First-principles data

ωB97X-D3(BJ) run on gaseous Ta(tBu)F4⁻, doublet, anion of: (tert-butyl)tetrafluorotantalum finished: distance from central Ta to ligand C = 2.202 Å, distance from central Ta to ligand F = 1.948 Å, C-Ta-F bond angle (min.) = 86 degrees, maximum C–Ta–F valence angle = 113 degrees, minimum F-Ta-F angle = 84 degrees, largest fluorine–tantalum–fluorine bond angle = 161 degrees
ωB97X-D3(BJ) run on an intermediate of the gas-phase ligand exchange Ta(CH3)3Cl2 + BH3 → TaH(CH3)2Cl2 + BH2CH3, singlet, with both the old and the new bonds finished: d(Ta–C) for the bond broken by the reaction = 2.38 Å, Mayer bond order of the reaction's scissile Ta–C bond = 0.38, d(B–H) for the bond broken by the reaction = 1.28 Å, Mayer bond order of the reaction's scissile B–H bond = 0.49, Ta-H internuclear distance for the bond formed in going from reactants to products = 1.92 Å, MBO(Ta–H) for the bond formed during the reaction = 0.43